Calculated properties

Within r2SCAN+D3(BJ), monoclinic GaBP$_{2}$ [Cm] is found to have an orientationally averaged effective hole mass (harmonic average) of 0.321 m₀, a largest normal-mode wavenumber at the simulation cell's Brillouin-zone center of 746.8 1/cm and an energy of mixing ΔE$_{mix}$ (reference states: GaP and BP, both in space group P63mc) of 135.4 meV atom⁻¹.